1. GaB in C2/m: r2SCAN volume 14.1 Å³ per atom